First-principles data

According to an optimally tuned hybrid with spin-orbit coupling, Cd3PI3 in Pm has a calculated bandgap of 2.6 eV.
According to r²SCAN, a (21-31) slab of Sc2Fe3Al intermetallic in R-3m has a γ_surf of 2.0 J m-2.
According to r2SCAN with independent particles and HSE06's gap, at 589 nm, nordenskiöldine (CaSnB2O6) has a Δn at 589 nm (for hν < direct Eg) of 0.075 and a sub-direct-gap refractive index n(589 nm) of 1.74.
At the r2SCAN+rVV10 level, Bi3ScS6 in R-3 shows a lattice thermal conductivity along the a axis at 300 K from the Boltzmann transport equation with r2SCAN of 1.42 W/m·K, a κ_lat,b (300 K, BTE, r2SCAN) of 1.42 W/m·K, a c-axis lattice thermal conductivity at 300 K from the Boltzmann transport equation with r2SCAN of 1.25 W/m·K, a r2SCAN BTE mean free path Λ50 at 50% thermal conductivity accumulation at 300 K of 45.2 nm, an isotropic average of the lattice thermal conductivity tensor at 300 K without isotopic disorder (phonon Boltzmann equation, r2SCAN meta-GGA) of 1.36 W/m·K and a r2SCAN BTE 4ph share of heat-carrying phonon scattering at T = 300 K of 10.0 %.